Computed values

compound  space group  case  method  Pt-C distance (in the most stable configuration found) [Å]
NiSi (nickel monosilicide)  Pnma, No. 62  complex of substitutional Pt_Ni with off-centre C_Ni, MnP-type structure, 96-site supercell  r²SCAN  3.28